Simulation summary

RbTlS (P3m1), N substituting for S, 1 in 9 by DFT-PBEsol => substitutional energy 4.1 eV
SrCaO2 (P4/mmm), (110) surface, 22.3 Å film by DFT-PBEsol => valence band maximum below the vacuum level 3.7 eV
ZrBrCl (No. 11) by mBEEF (remark: doubtful) => electron effective mass m* 0.73 m_e
Y₆RuSb₂ (No. 189) by DFT-HSE06 (remark: doubtful: it includes the strain energy of another functional's geometry) => E_form -0.8 eV atom⁻¹
LaCd3 (P63/mmc) by DFT-HSE06 => calculated bandgap energy 0.0 eV
Zr₂TiGeO₈ (No. 3), Al dopant on a Ge site, 1 out of 4 by r²SCAN+rVV10 => substitutional energy -1.5 eV
L12 Fe₃Ge, Ta dopant on a Fe site, 1 out of 24 by DFT-r2SCAN => cell length a 3.688 Å, average distance from the impurity site to the 12 nearest atoms 2.673 Å, volumetric strain based on volume per atom 1.767 %
GdPtSi (No. 109), (110)-oriented surface, 4.3 Å slab by DFT-PBEsol => surface energy σ 1.8 J/m²